Formula; Case; Theory; Remark; Quadrupole coupling C_Q of ¹⁷O [MHz]
am-InGaZnO4; "O atom (bonded to 1 Ga and 2 Zn; 3.48 Å from the defect) at an O vacancy holding one H (charge -1; as H on metal; the missing O was bonded to 1 Ga and 2 Zn; nearest metals Ga at 1.8 Å, Zn at 2.1 Å, In at 2.5 Å, Zn at 3.0 Å and Zn at 3.4 Å)"; HSE06 on r²SCAN geometries; "such values missed their lab check; a learned potential made the glass; metals trap two of the electrons, and in HSE06 such forms are almost never as stable as charge +1; includes a lasting rearrangement of the glass"; 5.06